Within r2SCAN, Cu2CdSiTeS3 [Cm] is found to have a calculated Eg^dir of 1.08 eV.
Within r2SCAN, interstitial He in Cu3Ag [P4/nmm] (remark: for that concentration alone) is found to have a He binding energy (one added atom) of -2.66 eV.
the chalcopyrite cadmium silicon arsenide(102) surface was studied in r2SCAN (remark: on (102), next to As and Si), where its final-state energy for H2 dissociation onto adjacent sites (r2SCAN) equals -1.03 eV.
Within r2SCAN+rVV10, hexagonal ordered W0.75Mo0.25Se2 [No. 187] is found to have a calculated density of 8.57 g/cc, a formation energy ΔEcp relative to the most competing phases of 1 meV per atom and a cohesive energy (E_coh) of 5.05 eV per atom.